DFT results

Mg4CePtAg2 (R-3m) by PBE (remark: doubtful: it includes the strain energy of another functional's geometry) => formation energy -0.27 eV/atom
2H-zinc sulfide by PBE0@PBE => computed band gap 3.96 eV; vs observed: band gap 3.91 eV (2H, 2 K, gap at Gamma)
WTiO4 (Cmmm) by PET-OMat-S (machine-learned potential) (remark: doubtful: it relaxed to a cell whose proportions differ from the given one's by over 8%) => volume 11.5 Å³/atom
wurtzite aluminum nitride, (11-20)-plane biaxial strain: +2.4% by PBE+D3 => lowest optical phonon at the zone centre (negative if imaginary) 229.2 cm⁻¹
YGa3Al4N8 (Pm) by LDA => computed band gap 2.38 eV
Au2AgSn3 (R-3c), lattice fixed to that of Au2CuSn3 by PBEsol => density of states within about 0.4 eV of the Fermi level 0.344 states/eV per atom
TaWRu2Co2 (Imm2) by WC => density of states within about 0.2 eV of the Fermi level 1.436 states/eV per atom, spin polarisation near the Fermi level -1.56 %, largest spin moment on one atom 0.265 μB
K2SbNbO6 (Pmm2), (100)-plane biaxial strain: -2% by PBEsol => mean electron effective mass 0.26 m_e
MgCd2HgTe4 (Pm), -2.25% uniaxial deformation along [010] by HSE06@PBE => computed smallest direct gap 1.361 eV
RhMg (Pm-3m), lattice fixed to that of RhAl by PBEsol (remark: doubtful) => mean Fermi velocity 6.534 10⁵ m/s
Sr2HfSnS6 (C2/m), at a pressure of 1.5 GPa by HSE06@PBE (remark: doubtful: the step to a band edge, which was taken from another method's bands, may not hold here) => computed smallest direct gap 0.920 eV
CuAlNF (P3m1) by PBEsol => volume 11.7 Å³/atom
InGa2P2As (P3m1) by PBEsol => elastic Debye temperature 337.9 K
GeTiO3 (R-3) by PBE => computed smallest direct gap 1.807 eV
YAlB2N4 (Pm) by PET-OMat-S (machine-learned potential) (remark: doubtful: the cell is unstable against strain in DFT) => bulk modulus 165 GPa
Ni2SSe (P-4m2) by PBE => density of states within about 0.4 eV of the Fermi level 1.046 states/eV per atom